formula	symmetry	method	E_f [eV per atom]
SnCu2La2	P4/mbm	r²SCAN	-0.45
Li2SiOS2	Cmc2_1	r²SCAN	-1.73
RhMgCe	P-62m	r²SCAN	-0.57
Cd3TeSe2	Cc	r²SCAN+rVV10	-0.65